Simulation summary

With r²SCAN, we obtain for orthorhombic FeRuPt14 [Amm2] a V/N of 15.1 A^3/atom.
Calculations on triclinic C13H13NO2 [P-1] with r2SCAN+rVV10 yield a calculated band-gap energy of 2.98 eV.
With r²SCAN, we obtain for tetragonal LaRuPO [P4/nmm] a magnitude of e²qQ/h at the O site of 0.502 MHz and a highest-frequency O NQR line of 0.150 MHz.
With r2SCAN+rVV10, we obtain for orthorhombic LaBiTe [Pnma] a closest Bi–Bi contact distance of 3.03 Å and a closest La–Te contact distance of 3.29 Å.
Calculations on triclinic K2PuCl4F2 [P-1] with r2SCAN+U yield a heat of formation of -2.64 eV per atom.
Calculations on tetragonal V5Mo4Cr [P4/mmm] with r²SCAN yield a number of electrons in occupied 3d states per V atom of 3.9, a centroid of the occupied V 3d PDOS (EF = 0) of -1.60 eV, a number of electrons in occupied 4d states per Mo atom of 5.4, a centroid of the occupied Mo 4d PDOS (EF = 0) of -2.17 eV, a number of electrons in occupied 3d states per Cr atom of 5.2 and a centroid of the occupied Cr 3d PDOS (EF = 0) of -1.60 eV.
With r2SCAN+U+rVV10, we obtain for monoclinic Tl3CuBr9 [Cc] a calculated band-gap energy of 0.75 eV.
With r²SCAN, we obtain for CrMnRh6 [P-6m2] a maximum sphere-projected spin moment of 3.71 μB.